First-principles data

triclinic MnK2Se2S [P-1]; r²SCAN+rVV10; electron effective mass 8.10 m_e
monoclinic ZnAgPd6 [C2/m]; r²SCAN; nearest neighbours (Pd–Zn) 2.68 Å; nearest neighbours (Pd–Pd) 2.70 Å; nearest neighbours (Pd–Ag) 2.79 Å
tetragonal GaPtNi2 [P4/mmm]; r²SCAN; states at Fermi level with spin-orbit coupling 0.49 per eV per atom
cubic AlAuZr [F-43m]; r²SCAN shifted to the HSE06 gap; direct absorption at 589 nm 41 per μm; efficiency of an ideal solar cell 0.5 μm thick by direct absorption 27.7 %
tetragonal Ga4ZnIr3Sr2 [P-4m2]; r²SCAN; formation energy -0.55 eV/atom
tetragonal AgPN2 [I-42d]; HSE06; calculated band gap 3.37 eV
orthorhombic Ru3W [Pmm2]; r²SCAN; absorption of a small sphere in water (400 to 700 nm) 7.3 μm²/μm³; absorption of a small sphere in water (700 to 1350 nm) 2.9 μm²/μm³
NiV(BO3)2 [P-1]; r²SCAN+U; shear modulus 91.0 GPa; Young's modulus 235 GPa; Poisson ratio 0.29; density 4.30 g/cm³; hydrostatic bulk modulus 178 GPa; universal anisotropy index 0.81
triclinic CaMg5(CO3)(PO4)3(OH) [P-1]; r²SCAN+rVV10; elastic constant (C11) 198 GPa; elastic constant (C12) 42.1 GPa; elastic constant (C13) 53.2 GPa; elastic constant (C22) 169 GPa; elastic constant (C23) 66.4 GPa; elastic constant (C33) 184 GPa
monoclinic CrGaTe3 [P21/m]; r²SCAN+rVV10; energy above hull 57 meV/atom; cohesive energy 3.22 eV/atom; density 5.66 g/cm³; formation energy with spin-orbit coupling -0.356 eV/atom
phenakite-type lithium tetrafluoroberyllate; r²SCAN; distance to the next valence band 0.00 eV
NbI5 [P-1]; r²SCAN+rVV10; nearest neighbours (Nb–I) 2.65 Å
RuTa2(P2O7)3 [P21/c]; r²SCAN; field gradient Vzz (Ru) 3.50 ×10²¹ V/m²; field gradient's asymmetry (Ru) 0.49; quadrupole coupling size (Ru) 38.9 MHz; highest NQR line (Ru) 11.2 MHz; field gradient Vzz (Ta) -4.92 ×10²¹ V/m²; field gradient's asymmetry (Ta) 0.88
triclinic NbTiSbO6 [P-1]; r²SCAN; energy above hull 7 meV/atom; cohesive energy 6.05 eV/atom; density 5.37 g/cm³; formation energy with spin-orbit coupling -2.633 eV/atom
orthorhombic Hf5Sc5Ge6 [Amm2]; r²SCAN; electrons per atom (filled shells, Ge 4p) 3.2; band centre from the Fermi level (filled shells, Ge 4p) -2.96 eV
FrS2AtO8 [C2/m]; r²SCAN; hole mass (along b) 3.3 m_e; hole mass (along c) 35 m_e; hole mass (normal to the bc plane) 43 m_e